| Compound | System | Method | Remark | ¹⁷O isotropic hyperfine coupling constant [MHz] | ¹⁷O hyperfine coupling A_xx (smallest-magnitude principal value) [MHz] | ¹⁷O HFC tensor principal value of intermediate magnitude [MHz] | ¹⁷O hyperfine principal value (largest in magnitude) [MHz] |
|---|---|---|---|---|---|---|---|
| non-crystalline In–Ga–Zn oxide with [In]:[Ga]:[Zn] = 4:2:3 | O atom (neighbours Ga at 1.81 Å (which has 3 O), In at 2.05 Å (6 O), In at 2.11 Å (5 O); 2.64 Å from the defect) at an O vacancy (charge +1; the missing O was bonded to 1 In, 1 Ga and 1 Zn; nearest metals Ga at 1.7 Å, Zn at 1.9 Å, In at 2.1 Å, In at 3.2 Å and Ga at 3.3 Å) | HSE06 on r²SCAN geometries | not checked against measurements; a learned potential made the glass; this form is never the stable one in HSE06 | -40.7 | -26.2 | -26.9 | -69.0 |
| amorphous In-Ga oxide (In:Ga = 1:2) | O atom (neighbours Ga at 1.83 Å (which has 4 O), In at 2.09 Å (5 O), In at 2.23 Å (6 O); 2.51 Å from the defect) at an O vacancy holding two H (charge +1; as H2; the missing O was bonded to 4 Ga; nearest metals Ga at 1.9 Å, Ga at 2.2 Å, Ga at 2.3 Å, Ga at 2.3 Å and Ga at 3.3 Å) | HSE06 on r²SCAN geometries | not checked against measurements; a learned potential made the glass; this form is never the stable one in HSE06 | -56.1 | -48.0 | -48.2 | -72.0 |
| low-density a-InGaZnO4 (ρ = 5.24 g/cm³) | O atom (neighbours Ga at 1.82 Å (which has 4 O), Zn at 1.90 Å (4 O), In at 2.15 Å (5 O); 2.56 Å from the defect) at interstitial H (charge 0; as H on metal; nearest metals Zn at 1.8 Å, In at 2.7 Å, In at 3.0 Å, Zn at 3.4 Å and Zn at 3.5 Å) | r2SCAN | a learned potential made the glass; this form is never the stable one in HSE06 | -37.5 | -21.2 | -21.6 | -69.8 |
| non-crystalline In–Ga–Zn oxide with [In]:[Ga]:[Zn] = 3:1:1 | O atom (neighbours Ga at 1.83 Å (which has 3 O), Zn at 2.03 Å (5 O), In at 2.20 Å (6 O), In at 2.64 Å (6 O); 2.82 Å from the defect) at an O vacancy (charge +1; the missing O was bonded to 2 In, 1 Ga and 1 Zn; nearest metals Ga at 1.9 Å, In at 2.4 Å, In at 2.5 Å, Zn at 2.5 Å and In at 3.6 Å) | r2SCAN | not checked against measurements; a learned potential made the glass; it may ionize in a larger cell; this form is never the stable one in HSE06 | -48.6 | -41.3 | -41.4 | -63.2 |
| amorphous In-Ga-Zn oxide (In:Ga:Zn = 1:3:2) | O atom (neighbours Ga at 1.95 Å (which has 4 O), Zn at 2.01 Å (4 O), Zn at 2.11 Å (4 O), In at 2.21 Å (6 O); 2.56 Å from the defect) at interstitial H (charge 0; as H on metal; nearest metals Zn at 1.6 Å, Ga at 2.5 Å, Zn at 2.8 Å, Ga at 3.0 Å and In at 3.2 Å) | LAK on r²SCAN geometries | a learned potential made the glass; the structure isn't a minimum in HSE06; this form is never the stable one in HSE06 | -61.0 | -38.0 | -38.0 | -108 |
| amorphous GaZnO_x (Ga/Zn = 5/1) | O atom (neighbours Ga at 1.89 Å (which has 5 O), Ga at 1.91 Å (3 O), Ga at 2.02 Å (5 O), Zn at 2.39 Å (5 O); 2.32 Å from the defect) at an O vacancy (charge +1; the missing O was bonded to 3 Ga; nearest metals Ga at 1.6 Å, Ga at 2.7 Å, Ga at 2.8 Å, Ga at 3.1 Å and Ga at 3.4 Å) | LAK on r²SCAN geometries | not checked against measurements; a learned potential made the glass; this form is never the stable one in HSE06 | -67.6 | -57.2 | -57.8 | -87.7 |
| amorphous In-Ga-Zn oxide (In:Ga:Zn = 1:2:1) | O atom (neighbours Ga at 1.86 Å (which has 3 O), Ga at 1.99 Å (6 O), In at 2.11 Å (6 O), In at 2.57 Å (5 O); 2.87 Å from the defect) at an O vacancy holding one H (charge 0; as H on metal; the missing O was bonded to 2 Ga and 1 Zn; nearest metals Ga at 1.6 Å, Zn at 2.1 Å, Ga at 2.3 Å, Ga at 3.1 Å and Zn at 3.1 Å) | r2SCAN | not checked against measurements; a learned potential made the glass; this form is never the stable one in HSE06 | -39.2 | -27.4 | -27.7 | -62.6 |
| non-crystalline In–Ga–Zn oxide with [In]:[Ga]:[Zn] = 1:3:6 | O atom (neighbours Ga at 1.88 Å (which has 3 O), Zn at 2.00 Å (4 O), Zn at 2.07 Å (5 O), Zn at 2.16 Å (4 O); 3.02 Å from the defect) at an O vacancy (charge +1; the missing O was bonded to 2 Ga and 1 Zn; nearest metals Ga at 1.7 Å, Ga at 1.8 Å, Zn at 2.6 Å, Zn at 3.2 Å and Ga at 3.3 Å) | r2SCAN | not checked against measurements; a learned potential made the glass; this form is never the stable one in HSE06 | -23.1 | -11.2 | -11.5 | -46.6 |
| amorphous In-Ga-Zn oxide (In:Ga:Zn = 2:3:1) | O atom (neighbours Ga at 1.86 Å (which has 4 O), Ga at 1.88 Å (3 O), In at 2.27 Å (6 O); 3.26 Å from the defect) at an O vacancy (charge +1; the missing O was bonded to 2 Ga and 1 Zn; nearest metals Ga at 1.8 Å, Zn at 2.1 Å, Ga at 2.2 Å, Zn at 2.8 Å and Ga at 3.2 Å) | HSE06 on r²SCAN geometries | not checked against measurements; a learned potential made the glass; it may ionize in a larger cell; this form is never the stable one in HSE06 | -69.0 | -59.0 | -59.4 | -88.5 |
| a-Ga2O3 | O atom (neighbours Ga at 1.85 Å (which has 4 O), Ga at 1.86 Å (5 O), Ga at 2.11 Å (6 O); 2.23 Å from the defect) at an O vacancy (charge +1; the missing O was bonded to 4 Ga; nearest metals Ga at 1.7 Å, Ga at 2.1 Å, Ga at 2.2 Å, Ga at 2.3 Å and Ga at 3.3 Å) | r2SCAN | not checked against measurements; a learned potential made the glass; this form is never the stable one in HSE06 | -69.0 | -57.1 | -57.7 | -92.1 |
| amorphous In-Zn oxide (In:Zn = 1:5) | O atom (neighbours Zn at 1.96 Å (which has 4 O), Zn at 1.98 Å (4 O), Zn at 1.99 Å (4 O), In at 2.21 Å (4 O); 3.1 Å from the defect) at an O vacancy (charge +1; the missing O was bonded to 1 In and 3 Zn; nearest metals Zn at 2.0 Å, In at 2.0 Å, Zn at 2.3 Å, Zn at 2.4 Å and Zn at 3.6 Å) | HSE06 on r²SCAN geometries | not checked against measurements; a learned potential made the glass; this form is never the stable one in HSE06 | -33.8 | -24.7 | -24.7 | -52.1 |
| amorphous GaZnO_x (Ga/Zn = 1/2) | O atom (neighbours Zn at 1.90 Å (which has 4 O), Zn at 1.92 Å (4 O), Zn at 1.95 Å (3 O), Zn at 2.07 Å (4 O); 3.65 Å from the defect) at an O vacancy holding one H (charge 0; as H on metal; the missing O was bonded to 1 Ga and 3 Zn; nearest metals Ga at 1.8 Å, Zn at 2.1 Å, Zn at 2.2 Å, Zn at 3.0 Å and Ga at 3.3 Å) | r2SCAN | not checked against measurements; a learned potential made the glass; this form is never the stable one in HSE06 | -39.5 | -30.9 | -31.2 | -56.3 |